Calculated properties

Crystal, Case, Functional, Remark, Result
amorphous HfO2 with 6.7 OH per nm², "reaction [C4H9S]* + HfCp2Cl2 → Cl* + [C4H9S]Hf(C5H5)2Cl (HfCp2Cl2 = dichlorobis(cyclopentadienyl)hafnium) at a full inhibitor layer of butanethiol (bound by BuSH + OH* → C4H9S* + H2O; 3.3 per nm²), 1.19 nm² cell", r2SCAN+rVV10, not checked against measurements; one patch of a glass that a learned potential made; the separated products may be too high, "overall reaction energy, separated reactants to separated products 0.58 eV"
Co(CO)(NO)* dissociation into Co(CO)* and NO* on the Al/Co-terminated CoAl(110) surface, -, r2SCAN+rVV10//rev-vdW-DF2, this method puts whole depositions too far uphill; the energy of spin polarization is rev-vdW-DF2's; the slab's lower magnetic state isn't used, "surface reaction energy ΔE, each adsorbate in its own cell 0.57 eV"
H/Si(100)-(2×1) at one H per dimer atom, "reaction AcOH → OAc* + H* (by O-H scission, opening one of the surface's Si-Si bonds; AcOH = acetic acid), 1.18 nm² surface unit cell", rev-vdW-DF2//r2SCAN+rVV10, not checked against measurements, "reaction energy with the products still adsorbed, referenced to the separated reactants -0.71 eV"
the reaction RhCl3* + AlH2* → AlH2Cl* + RhCl2* on Rh(111), -, RPBE//rev-vdW-DF2, this method puts whole depositions too far uphill; a bond is so stretched that an adsorbate may be little more than its pieces, "surface reaction energy ΔE, each adsorbate in its own cell -1.22 eV"
α-cristobalite SiO₂(101) slab terminated by single silanols at a coverage of 4.9 nm⁻², "reaction aniline → NHPh* + H* (by N-H scission, opening one of the surface's Si-O bonds), 1.63 nm² surface unit cell", r2SCAN+rVV10, not checked against measurements, "reaction energy with the products still adsorbed, referenced to the separated reactants 0.70 eV"
scission of chemisorbed SiH₃SiH₂SiH₂ into adsorbed SiH₂SiH₂ and adsorbed SiH₃ on CsCl-type RuSi(110) with Ru/Si termination, -, optB88-vdW//rev-vdW-DF2, not checked against measurements; an adsorbate has partly split; a bond is so stretched that an adsorbate may be little more than its pieces, "surface reaction energy ΔE, each adsorbate in its own cell 0.03 eV"
reaction Mo(cyclo[C(CHCH3)CHCHCHCH])(EtCp)* → Mo(EtCp)* + cyclo[C(CHCH3)CHCHCHCH]* on Mo(110), -, optB88-vdW//rev-vdW-DF2, this method puts whole depositions too far uphill, "surface reaction energy ΔE, each adsorbate in its own cell 0.02 eV"
clean TiO₂-terminated (001) surface of tetragonal SrTiO₃, "etch step HBr(g) → Br (on 1 Ti) + H (on 1 O) (HBr splitting its H-Br bond, starting over Ti and O), surface unit cell of 1.21 nm²", ωB97M-V//r2SCAN+rVV10, not checked against measurements, energy change from the separated reactants to the product -1.98 eV
CCCCC_ads → CCCC_ads + C_ads step on Si-terminated TiSi₂(111) with the C54 structure, -, optB88-vdW//rev-vdW-DF2, not checked against measurements; the surface itself rearranges, "surface reaction energy ΔE, each adsorbate in its own cell 0.34 eV"
elementary step RuH(PF₂)* + * → RuH* + PF₂* on Ru(0001), -, optB88-vdW//rev-vdW-DF2, this method puts whole depositions too far uphill, "surface reaction energy ΔE, each adsorbate in its own cell 0.14 eV"
dissociation of adsorbed CH₃CH into adsorbed CH₂CH and H on Ir(211), -, rev-vdW-DF2, not checked against measurements, "surface reaction energy ΔE, each adsorbate in its own cell -0.56 eV"
SiBr₃I(a) → SiBr₃(a) + I(a) on the Si-terminated (112) face of the tetragonal polymorph of MoSi₂, -, r2SCAN+rVV10//rev-vdW-DF2, not checked against measurements; an adsorbate has partly split, "surface reaction energy ΔE, each adsorbate in its own cell -1.55 eV"